According to ωB97M-V//ωB97X-D3(BJ), gaseous SF3 (name: sulfur trifluoride) has a S 3p share of the orbital emptied by vertical ionization of 63 %, a F 2p share of the orbital emptied by vertical ionization of 34 % and a root-mean-square radius of the orbital emptied by vertical ionization of 1.4 Å.
According to ωB97X-D3(BJ), gaseous AlOI⁻ (doublet, anion of: iodooxoaluminium) has a harmonic wavenumber (mode 1 of 3 in ascending order) of 144 cm-1, a harmonic wavenumber (mode 2 of 3 in ascending order) of 275 cm-1 and a harmonic wavenumber (mode 3 of 3 in ascending order) of 996 cm-1.
According to HISS, substitutional zinc (Zn_Hf) near the interface in an amorphous HfO₂-on-InGaZn₄O₇ stack, both layers amorphous (distance to interface 1 = 4.7 Å, in a-HfO₂, O coordination number 7) (remark: one site in one model; shallow levels aren't counted; its depth differs with its charge) has a stable charge with the Fermi level at the VBM of amorphous InGaZn4O7 of 0.00 e and a stable charge with the Fermi level at the CBM of amorphous InGaZn4O7 of -2 e.
At the scalar-relativistic LDA level, a pair of neutral H and Cr atoms in vacuum (lowest-energy state found, zero impact parameter, as a function of c.m. collision energy) (remark: not checked against measurements) shows a distance of closest approach (at 1000 eV) of 0.1474 Å and a distance of closest approach (at 3000 eV) of 0.0715 Å.
According to r2SCAN ΔSCF on r2SCAN+rVV10 geometries, a Hf atom (bonded to 4 I, and to 2 N of the surface) of intact adsorbed HfI4 on a-Si₃N₄ with 4.3 NH₂/nm² and 4.3 NH/nm² (areal coverage of 0.86 per square nanometer) (remark: not checked against measurements; one small patch, and a learned potential made the glass; the surface is metastable, as it has a lower form; at best metastable, as a reacted form is lower; less sure for a transition metal in a compound) has an initial-state part of the Hf 4f7/2 shift (relative to Hf bonded to 4 I in gaseous HfI4) of -1.42 eV.
At the r2SCAN-D4//ωB97X-D3(BJ) level, the gas-phase dissociative electron attachment e⁻ + B(allyl)Cl2 → BCl2 + allyl⁻ (remark: not checked against measurements) shows a thermochemical threshold energy at 0 K of 3.03 eV.
According to LAK on r2SCAN geometries, a Ga atom (bonded to 4 O; 3.34 Å from the defect) at an O vacancy holding two H (charge 0; as two H on metals; the missing O was bonded to 3 In and 1 Ga; nearest metals Ga at 1.9 Å, In at 2.3 Å, In at 2.6 Å, In at 2.6 Å and Ga at 3.3 Å) in amorphous oxide with a metal composition of In:Ga:Zn = 2:1:2 (remark: such values missed their lab check; a learned potential made the glass; the sign means little, as η is near 1) has a quadrupole coupling C_Q of ⁷¹Ga of -20.6 MHz.
According to RPBE//rev-vdW-DF2, N(CH₃)₂* → CH₃NCH₂* + H* on the Si/Ti-terminated C54-TiSi₂(131) surface (lattice parameters a < b < c) (remark: not checked against measurements) has a reaction energy (each species adsorbed separately) of 0.30 eV.
At the HSE06+rVV10 on r2SCAN+rVV10 geometries level, Li single atom + V_S(top) in free-standing 1T-SnS₂ monolayer (remark: not checked against measurements) shows a barrier to pass through the sheet from where it lands (from above) of 1.47 eV and a barrier to pass through the sheet from where it lands (from below) of 2.13 eV.
At the HSE06 hybrid DFT level, a N–N defect pair (Nᵢ–Nᵢ) in 4H-silicon carbide (4H polytype, charge -1, spin 1/2, about C1 symmetry, nucleus: Si with 4 C at 1.84 to 1.89 Å, 2.52 Å from the atom with the most spin) (remark: this charge is never the stable one; the isotropic part lacks core polarization) shows an isotropic ²⁹Si hyperfine coupling a of -91.5 MHz and an axial ²⁹Si hyperfine coupling b (A∥ = a + 2b) of -9.17 MHz.
According to transition-state theory on rev-vdW-DF2//r2SCAN+rVV10, the ligand transfer F* + BBr3 → Br* + BFBr2, which hands Br to a top Hf atom (originally bonded to 6 F) on (100) surface of HfF₄ (surface unit cell of 1.52 nm²) (remark: r2SCAN+rVV10 missed its lab check on barriers; a lower path may exist) has a log10 of the rate of crossing the barrier in s⁻¹ (from the gas at 1 Torr, per free site, 150 °C) of 1.1, a log10 of the rate of crossing the barrier in s⁻¹ (from the gas at 1 Torr, per free site, 250 °C) of 0.9, a log10 of the rate of crossing the barrier in s⁻¹ (from the gas at 1 Torr, per free site, 350 °C) of 0.9, a log10 of the rate constant of crossing the barrier in s⁻¹ (from the adsorbed state, 150 °C) of 10.5, a log10 of the rate constant of crossing the barrier in s⁻¹ (from the adsorbed state, 250 °C) of 11.0 and a log10 of the rate constant of crossing the barrier in s⁻¹ (from the adsorbed state, 350 °C) of 11.4.
According to r2SCAN+rVV10, a shorted PbTiO₃ FeCAP (P4mm phase, (001) orientation) with RuO₂-terminated SrRuO₃(001) on both sides (film: 17 cation layers, termination: PbO, biaxial strain: -3%, electrodes: SrRuO₃ (cubic perovskite) strained to the film, model: abrupt single-domain, layer order: interface to interface in the direction of P) (remark: not checked against measurements) has a density of states at the Fermi level in cation plane 7 of 1.6e-07 per eV per cation, a density of states at the Fermi level in cation plane 8 of 1.1e-07 per eV per cation, a density of states at the Fermi level in cation plane 9 of 8.2e-07 per eV per cation, a density of states at the Fermi level in cation plane 10 of 1.1e-06 per eV per cation, a density of states at the Fermi level in cation plane 11 of 1.1e-05 per eV per cation and a density of states at the Fermi level in cation plane 12 of 3.5e-05 per eV per cation.
According to HSE06 hybrid DFT, a Te atom occupying an O lattice site (Te(O)) in alpha-quartz silica (most favourable atomic arrangement for each defect charge) (remark: the supercell may bias an open shell's anisotropy; not checked against measurements) has a change in formation energy at a hydrostatic volume change of -1.5% (charge +1, Fermi level at the valence band top) of 108 meV, a change in formation energy at a hydrostatic volume change of +1.5% (charge +1, Fermi level at the valence band top) of -94 meV, a change in formation energy at -2% biaxial strain in the (001) plane (charge +1, Fermi level at the valence band top) of 283 meV, a change in formation energy at +2% biaxial strain in the (001) plane (charge +1, Fermi level at the valence band top) of -207 meV, a change in formation energy at -1% strain under uniaxial stress along [100] in the most favourable orientation (charge +1, Fermi level at the valence band top) of 39 meV and a change in formation energy at +1% strain under uniaxial stress along [100] in the most favourable orientation (charge +1, Fermi level at the valence band top) of -98 meV.
At the r2SCAN meta-GGA level, the 12 O atoms (those within 4 Å of the defect) at an O vacancy (charge +2; the missing O was bonded to 2 In, 1 Ga and 1 Zn; nearest metals Zn at 1.8 Å, Ga at 2.5 Å, In at 2.6 Å, In at 2.7 Å and Zn at 3.5 Å) in amorphous oxide with a metal composition of In:Ga:Zn = 4:2:3 (remark: not checked against measurements; a learned potential made the glass; the structure isn't a minimum in HSE06; without the cell's charged background, about 0.2 eV higher per unit of positive charge) shows a mean initial-state O 1s binding-energy shift (relative to the same atoms without the defect) of 0.06 eV.
At the r2SCAN ΔSCF level, C at an interstitial site (Cᵢ) in AlN (aluminum nitride) (charge +4, atom: C with 3 N at 1.38 Å and 3 Al at 2.20 Å, part of the defect) (remark: such values missed their lab check) shows an initial-state part of the C 1s shift (relative to C on N's site at charge -1) of 10.87 eV.
According to ωB97M-V//ωB97X-D3(BJ), the gas-phase dissociation Nb(NtBu)(NEt2)⁺ (rearranged) → Nb(NEt2)⁺ (rearranged) + NtBu (remark: not checked against measurements) has a dissociation energy at 0 K of 5.29 eV.
According to LAK on r2SCAN geometries, Si₃Ge (P-4m2) containing 1.5×10²¹ Al atoms/cm³ in place of 12.5% of the Ge atoms (ordered alloy, periodically repeated neutral dopants, lattice constants fixed at the undoped r2SCAN values, no SOC) (remark: not checked against measurements) has an energy of the conduction valley at 0.33 of the way from Γ to Z relative to the band edge (undoped host) of 0.156 eV and a change on doping in the energy of the conduction valley at 0.33 of the way from Γ to Z relative to the band edge of -0.039 eV.
At the PBEsol ΔSCF on r2SCAN+rVV10 geometries level, a Cl atom (bonded to 3 Ru of the surface) of the adsorbed product of the step HfCl4 → HfCl3* + Cl* on Ru(0001)-(2×2) with 0.25 ML of O in hcp sites (areal coverage of 0.99 per square nanometer) (remark: not checked against measurements; the product may have lower forms) shows a core-level Cl 2p3/2 binding-energy shift (relative to Cl bonded to Hf in gaseous HfCl4, after adding the adsorbate-free surface's work function) of -2.20 eV.
At the transition-state theory on rev-vdW-DF2//r2SCAN+rVV10 level, the reaction [C4H9S]* + Hf(NMe2)4 → NMe2* + [C4H9S]Hf(NMe2)3 (Hf(NMe2)4 = tetrakis(dimethylamido)hafnium) at a full inhibitor layer of butanethiol (bound by BuSH → C4H9S* + ½ H2; 5.9 per nm²) on bare Mo(110) (1.54 nm² cell, gas at 10 Pa) (remark: not checked against measurements; an inhibitor lifts off the surface, over an unknown barrier; from a constrained structure, not a true saddle; the final products' energy is unknown; with estimated vibrations) shows a log10 of the net rate per site in s⁻¹, ignoring competing reactions (150 °C) of -81.4, a log10 of the net rate per site in s⁻¹, ignoring competing reactions (250 °C) of -67.0 and a log10 of the net rate per site in s⁻¹, ignoring competing reactions (350 °C) of -57.2.
At the r2SCAN meta-GGA level, (Mg, Si) co-doped layered hexagonal AlN with 4.17% Mg and 4.17% Si on the cation sites, layers held flat (cell and ions relaxed to zero stress, single Al₄₄Mg₂Si₂N₄₈ SQS cell) (remark: not checked against measurements) shows an energy relative to the wurtzite phase of 234.4 meV per formula unit.
According to r2SCAN-D4//ωB97X-D3(BJ), the gas-phase dissociative ionization e⁻ + Co(CO)2(NO)(CNMe) → Co(CO)(NO)(CNMe)⁺ + CO + 2 e⁻ (CNMe: methyl isocyanide) (remark: not checked against measurements) has a thermochemical threshold energy at 0 K of 8.92 eV.
According to HISS, an N dangling bond bonded to three Ga in the Al₂O₃/GaN(0001) interfacial region (1.3 Å deep in GaN, interface 2, N-face (0001̄) GaN/Al₂O₃) (remark: one site in one model; the same calculation in HSE06 failed its lab check on Si and SiC) has a transition level above valence band of GaN (0/-1) of 1.93 eV.
At the scalar-relativistic r2SCAN level, an isolated pair of neutral Rb and Re atoms (lowest electronic state found) shows a highest occupied orbital energy (0.8 Å apart) of -5.68 eV, a highest occupied orbital energy (0.9 Å apart) of -5.50 eV, a highest occupied orbital energy (1 Å apart) of -4.85 eV, a highest occupied orbital energy (1.1 Å apart) of -5.06 eV, a highest occupied orbital energy (1.2 Å apart) of -4.90 eV and a highest occupied orbital energy (1.3 Å apart) of -4.41 eV.
At the rev-vdW-DF2 on r2SCAN+rVV10 geometries level, one In atom on free-standing monolayer h-BN with a single B vacancy, at 2% biaxial tension (remark: not checked against measurements) shows a barrier to pass through the sheet from where it lands of 0.84 eV.